First-principles data

When NaBaLaBr6 (space group P3) (+1% isotropic strain within the (0001) plane) is calculated with hybrid DFT (HSE06) (remark: doubtful: the differences between the cells may be largely numerical noise or rounding), the m_e* is 1.23 m_0. When demicheleite-(Br) (bismuth sulfobromide) (+3.6% isotropic strain within the (010) plane) is calculated with r2SCAN+D3(BJ), the m_e* is 0.43 m_0. When Ti2Cu3 (space group I4/mmm) is calculated with DFT (PBEsol), the electronic density of states near the Fermi level (within about 0.2 eV) is 0.936 states/eV per atom, the electron spin polarization in an energy window around E_F is -1.80 % and the maximum spin magnetic moment on a single atom is 0.250 Bohr magnetons. When CuAlTe2 (space group Pmm2) is calculated with hybrid DFT (HSE06), the cell volume per atom is 28 Å^3/atom. When Co5Pt2PdNi2 (space group P4/mmm) is calculated with EAM (force field), the softest optical mode frequency at q = 0 (negative if unstable) is 51.55 cm-1. When AgFe2GaTe4 (space group Fmm2) is calculated with BEEF-vdW (remark: not the ground state), the total magnetic moment per atom is 0.8 μB/atom. When Sr2CoPO6 (space group Fm-3m) is calculated with DFT-LDA, the total magnetic moment per atom is 0.4 μB/atom. We ran optB88-vdW on Ag2MgSiO4 (space group I-4) (under 2 GPa pressure) (remark: doubtful) and found that its hole effective mass m_h* harmonically averaged over directions is 2.398 m_0. We ran PBEsol+DMFT on TiW3 (space group Immm) and found that its largest screened d-shell local moment in the paramagnetic phase is 0.100 Bohr magnetons, its maximum instantaneous local moment of a d shell is 1.585 Bohr magnetons and its quasiparticle mass enhancement 1/Z is 1.053. We ran CAM-B3LYP on Cd3Mg3S2Se4 (space group P3m1) (uniaxially strained by -3% along [11-20], zero transverse strain) and found that its theoretical E_gap is 4.9 eV. We ran DFT (PBEsol) on FrK2Au3Sb2 (space group R-3m) and found that its cell volume per atom is 31 Å^3/atom. We ran DFT (r2SCAN) on Be8Ta3Ti (space group Fmmm) and found that its formation energy from the elements is -0.2 eV/atom. When MgCd2Zn3S6 (space group P3m1) (+2% (11-20) biaxial strain, out-of-plane dimension fixed) is calculated with SCAN0, the theoretical smallest direct gap is 3.294 eV. When Mg3Y2CuAu (space group P1) is calculated with optB88-vdW, the electronic density of states near the Fermi level (within about 0.4 eV) is 0.614 states/eV per atom. When GaAlNSb (space group Pmc21) is calculated with MACE-MPA-0 (machine-learned potential) (remark: doubtful: it relaxed to a cell whose proportions differ from the given one's by over 8%), the cell volume per atom is 19 Å^3/atom. When double perovskite Cs2NaYbCl6 is calculated with DFT (PBEsol), the cell volume per atom is 30 Å^3/atom. We ran MACE-MPA-0 (machine-learned potential) on Au3TaTe4 (space group P-42m) (+2% biaxial strain in the (001) plane) and found that its strain energy E_s is 2.875 meV per atom and its mean in-plane normal stress in the tension-positive convention is 0.721 GPa. When La2InGa (space group P4/mmm) is calculated with DFT (r2SCAN), the electronic density of states near the Fermi level (within about 0.2 eV) is 0.502 states/eV per atom and the ⟨v_F⟩ is 3.987 10⁵ m/s. We ran hybrid DFT (HSE06) on Sr4ZnCdO6 (space group C2/m) (under 2 GPa pressure) and found that its theoretical E_gap is 2.2 eV. When Li2RaGeSe4 (space group I-42m) is calculated with hybrid DFT (HSE06), the theoretical E_gap is 2.4 eV. When Ca7Bi3O2 (space group I4/mmm) (+2.4% isotropic strain within the (001) plane) is calculated with hybrid DFT (HSE06), the electronic density of states near the Fermi level (within about 0.4 eV) is 0.345 states/eV per atom and the mean in-plane normal stress in the tension-positive convention is 1.392 GPa. We ran DFT (PBEsol) on La3Cu2Sn4 (space group C2/m) (-2% isotropic strain within the (100) plane) and found that its cell volume per atom is 25 Å^3/atom. We ran DFT (r2SCAN) on ZnInPO (space group Pmc21) (-1.5% uniaxial strain along [100]) and found that its cell volume per atom is 18 Å^3/atom. We ran hybrid DFT (HSE06) on V6MoFe (space group Pm-3) (remark: doubtful: it includes the strain energy of another functional's geometry) and found that its relative total energy (P4/mmm phase taken as zero) is 113.4 meV per atom.